{"compound": "Na2MnSnTe4", "space_group": "P-4", "method": "HSE06", "remark": "doubtful: it relaxed to a cell whose proportions differ from the given one's by over 8%", "magnetic moment [μB/atom]": 0.00}
{"compound": "CuNiO2 (copper nickel oxide)", "space_group": "Pmmm", "method": "N12", "magnetic moment [μB/atom]": 0.00}
{"compound": "Pd-Ni-Sn compound Pd2NiSn", "space_group": "Fm-3m", "system": "cell parameters taken from Pd2AgSn", "method": "LDA", "magnetic moment [μB/atom]": 0.00}
{"compound": "V-Zn compound VZn3", "space_group": "P63/mmc", "method": "PBEsol+SOC", "magnetic moment [μB/atom]": 0.22}